## monoclinic Hg1 Pb2 S5 Sn2 (Cm, #8)
DFT (r2SCAN) results
ΔEf: -0.49 eV/atom

## tetragonal Al1 Hf5 Pb2 (I4/mcm, #140)
optPBE-vdW results
remark: doubtful: it includes the strain energy of another functional's geometry
ΔEf: -0.15 eV/atom